Simulation summary

r2SCAN meta-GGA run on BaSrPt(110) surface (F-43m), 15.8 Å thick layer finished: calculated band gap = 0.00 eV
HSE06 hybrid DFT run on Pd2AuAg2In2(100) surface (C2/m), 4.6 Å thick layer finished: calculated band gap = 0.00 eV
HSE06 hybrid DFT run on K2NiO2 (I4/mmm), (110) surface, 8.3 Å film finished: calculated band gap = 3.82 eV
HSE06 hybrid DFT run on Sr2Ag2Ge, (010) film, about 12 Å thick (on the ordered crystal's own axes) finished: calculated band gap = 0.00 eV
DFT-LDA run on Pb4STe2Se (C2/m) finished: calculated band gap = 0.44 eV
TASK run on Li3NdBi2 (P-3m1) finished: calculated band gap = 0.00 eV
vdW-DF-cx run on Ti2Ni2GeSi(010) surface (Pmc2_1), 7.0 Å thick layer finished: calculated band gap = 0.00 eV
HISS run on V3Ga2(100) surface (P4/mbm), 6.5 Å thick layer finished: calculated band gap = 0.00 eV
HSE06 hybrid DFT run on cassiterite (SnO2), (101) slab, 10.7 Å thick layer finished: calculated band gap = 2.31 eV; vs measured: bulk SnO2 (P42/mnm): band gap = 3.6 eV (bulk)
DFT (PBEsol) run on Sr2RuGa3 (P6_3/mmc) finished: calculated band gap = 0.00 eV
r2SCAN+rVV10 run on Bi3SbP4S4 (P1) finished: calculated band gap = 0.77 eV
LAK run on LaAuGa6 (P4/mmm) finished: calculated band gap = 0.00 eV
HSE06 hybrid DFT run on V4Mo3(0001) surface (R-3m), 12.4 Å thick layer finished: calculated band gap = 0.00 eV
r2SCAN+D3(BJ) run on Hf2SiAsTe2 (P-4m2) finished: calculated band gap = 0.00 eV
sX-LDA run on Sr8Si3GeO16 (P1) finished: calculated band gap = 5.72 eV
HISS run on Cd2Zn3S4Se (Imm2), (010) surface, 7.9 Å film finished: calculated band gap = 2.90 eV